Computed values

With r2SCAN, we obtain for Pt5Cu6 (P1) an average QTAIM atomic volume of Pt of 16.7 Å³ and an average QTAIM atomic volume of Cu of 10.6 Å³.

With r2SCAN, we obtain for NiAuGa (C2/m) an average QTAIM atomic volume of Ni of 11.5 Å³, an average QTAIM atomic volume of Au of 20.1 Å³ and an average QTAIM atomic volume of Ga of 11.9 Å³.

With r2SCAN, we obtain for NaLi3Pa2S6 (C2/m) an average QTAIM atomic volume of Na of 8.7 Å³, an average QTAIM atomic volume of Li of 4.0 Å³, an average QTAIM atomic volume of Pa of 19.8 Å³ and an average QTAIM atomic volume of S of 31.5 Å³.

With r2SCAN, we obtain for Y4CoCu3 (Pmm2) an average QTAIM atomic volume of Y of 17.7 Å³, an average QTAIM atomic volume of Co of 25.2 Å³ and an average QTAIM atomic volume of Cu of 24.6 Å³.

Calculations on YAuTe2 (Cm) with r2SCAN+rVV10 yield an average QTAIM atomic volume of Y of 16.0 Å³, an average QTAIM atomic volume of Au of 25.7 Å³ and an average QTAIM atomic volume of Te of 37.1 Å³.

Calculations on Mn12Ge4N3 (P4/m) with r2SCAN yield an average QTAIM atomic volume of Mn of 11.6 Å³, an average QTAIM atomic volume of Ge of 20.3 Å³ and an average QTAIM atomic volume of N of 10.3 Å³.

With r2SCAN, we obtain for La2ScCo9 (R-3m) an average QTAIM atomic volume of La of 19.6 Å³, an average QTAIM atomic volume of Sc of 11.5 Å³ and an average QTAIM atomic volume of Co of 14.4 Å³.

Calculations on Co8NiSi4B2 (I-42m) with r2SCAN yield an average QTAIM atomic volume of Co of 10.1 Å³, an average QTAIM atomic volume of Ni of 12.6 Å³, an average QTAIM atomic volume of Si of 10.8 Å³ and an average QTAIM atomic volume of B of 6.9 Å³.

Calculations on Ba3BiRu2O9 (P-3m1) with r2SCAN yield an average QTAIM atomic volume of Ba of 22.2 Å³, an average QTAIM atomic volume of Bi of 15.2 Å³, an average QTAIM atomic volume of Ru of 10.3 Å³ and an average QTAIM atomic volume of O of 12.7 Å³.

With r2SCAN, we obtain for Pd8Si2P (C2/m) an average QTAIM atomic volume of Pd of 15.6 Å³, an average QTAIM atomic volume of Si of 10.1 Å³ and an average QTAIM atomic volume of P of 12.9 Å³.

With r2SCAN, we obtain for Mn2TiGe (Fm-3m) an average QTAIM atomic volume of Mn of 13.4 Å³, an average QTAIM atomic volume of Ti of 11.0 Å³ and an average QTAIM atomic volume of Ge of 18.3 Å³.

Calculations on Na8HfP4 (Fd-3m) with r2SCAN yield an average QTAIM atomic volume of Na of 11.0 Å³, an average QTAIM atomic volume of Hf of 15.4 Å³ and an average QTAIM atomic volume of P of 51.7 Å³.

Calculations on Pd6As (P4/mmm) with r2SCAN yield an average QTAIM atomic volume of Pd of 16.0 Å³ and an average QTAIM atomic volume of As of 13.5 Å³.

With r2SCAN, we obtain for Ta4V2Si5 (Ibam) an average QTAIM atomic volume of Ta of 14.5 Å³, an average QTAIM atomic volume of V of 10.2 Å³ and an average QTAIM atomic volume of Si of 16.1 Å³.

Calculations on Ni5AlSi (P4/mmm) with r2SCAN yield an average QTAIM atomic volume of Ni of 12.9 Å³, an average QTAIM atomic volume of Al of 5.2 Å³ and an average QTAIM atomic volume of Si of 10.4 Å³.

Calculations on KCaCrF6 (P-31c) with r2SCAN+U yield an average QTAIM atomic volume of K of 20.7 Å³, an average QTAIM atomic volume of Ca of 12.2 Å³, an average QTAIM atomic volume of Cr of 7.5 Å³ and an average QTAIM atomic volume of F of 17.2 Å³.

Calculations on Y3MgZn4 (R-3m) with r2SCAN yield an average QTAIM atomic volume of Y of 17.2 Å³, an average QTAIM atomic volume of Mg of 7.6 Å³ and an average QTAIM atomic volume of Zn of 27.9 Å³.

With r2SCAN+rVV10, we obtain for K3IBr6 (P2_1/c) an average QTAIM atomic volume of K of 22.7 Å³, an average QTAIM atomic volume of I of 31.4 Å³ and an average QTAIM atomic volume of Br of 42.7 Å³.

Calculations on C8H15B9O2Ru (P2_1) with r2SCAN+rVV10 yield an average QTAIM atomic volume of Ru of 13.8 Å³, an average QTAIM atomic volume of H of 9.4 Å³, an average QTAIM atomic volume of B of 6.0 Å³, an average QTAIM atomic volume of C of 9.3 Å³ and an average QTAIM atomic volume of O of 19.1 Å³.

Calculations on NiNSe (P21/c) with r2SCAN+rVV10 yield an average QTAIM atomic volume of Ni of 11.1 Å³, an average QTAIM atomic volume of N of 17.0 Å³ and an average QTAIM atomic volume of Se of 23.9 Å³.

Calculations on Cs2CaAg2(SCN)6·2H2O (P21/c) with r2SCAN+rVV10 yield an average QTAIM atomic volume of Cs of 38.1 Å³, an average QTAIM atomic volume of Ag of 22.1 Å³, an average QTAIM atomic volume of Ca of 12.3 Å³, an average QTAIM atomic volume of C of 11.4 Å³, an average QTAIM atomic volume of O of 19.9 Å³ and an average QTAIM atomic volume of N of 21.7 Å³.

Calculations on Cu2MgF6 (Pnnm) with r2SCAN+U yield an average QTAIM atomic volume of Cu of 9.3 Å³, an average QTAIM atomic volume of Mg of 4.5 Å³ and an average QTAIM atomic volume of F of 13.9 Å³.

With r2SCAN, we obtain for Rb2AuF4 (P4/mmm) an average QTAIM atomic volume of Rb of 24.8 Å³, an average QTAIM atomic volume of Au of 21.1 Å³ and an average QTAIM atomic volume of F of 16.3 Å³.

With r2SCAN, we obtain for SrCaSn6 (P4/mmm) an average QTAIM atomic volume of Sr of 18.8 Å³, an average QTAIM atomic volume of Ca of 14.5 Å³ and an average QTAIM atomic volume of Sn of 31.2 Å³.